| compound | symmetry | method | E$_{form}$ [eV/atom] |
|---|---|---|---|
| BaLaRu2O6 | R32 | r2SCAN | -2.2 |
| La$_2$O$_2$Cl | P$\bar{3}$m1 | r2SCAN+rVV10 | -3.3 |
| (C$_4$H$_4$N$_2$)(Br$_2$) | Immm | r2SCAN+D4 | 0.0 |
| NbSbO4F2 | I212121 | r2SCAN | -2.4 |